Calculated properties

Ga₄TeSe₃ [P6₃mc, hexagonal] was studied in r2SCAN+rVV10 shifted to the HSE06 gap, where its computed absorption edge offset above Eg equals 0.17 eV, its photon energy at which the direct absorption coefficient reaches 10 μm⁻¹ equals 3.34 eV, its direct-transition absorption coefficient α(589 nm) equals 1.6 per μm and its ideal solar cell efficiency for a 0.5 μm thick absorber with direct absorption only equals 24.2 %.
RuNiRbBr₆ [P312, trigonal] was studied in r2SCAN+U+rVV10 shifted to the HSE06 gap, where its computed absorption edge offset above Eg equals 0.10 eV, its photon energy at which the direct absorption coefficient reaches 10 μm⁻¹ equals 3.25 eV, its direct-transition absorption coefficient α(589 nm) equals 2.1 per μm and its ideal solar cell efficiency for a 0.5 μm thick absorber with direct absorption only equals 14.6 %.
Within r2SCAN+rVV10 shifted to the HSE06 gap, Cs3AcNp2Te6 [C2/m] is found to have a computed absorption edge offset above Eg of 0.49 eV, a photon energy at which the direct absorption coefficient reaches 10 μm⁻¹ of 2.50 eV, a direct-transition absorption coefficient α(589 nm) of 1.3 per μm and an ideal solar cell efficiency for a 0.5 μm thick absorber with direct absorption only of 15.0 %.
Mg₂Cs₂Po₃ [C2/m, monoclinic] was studied in r2SCAN+rVV10 shifted to the HSE06 gap, where its computed absorption edge offset above Eg equals 0.72 eV, its photon energy at which the direct absorption coefficient reaches 10 μm⁻¹ equals 3.09 eV, its direct-transition absorption coefficient α(589 nm) equals 0.63 per μm and its ideal solar cell efficiency for a 0.5 μm thick absorber with direct absorption only equals 16.7 %.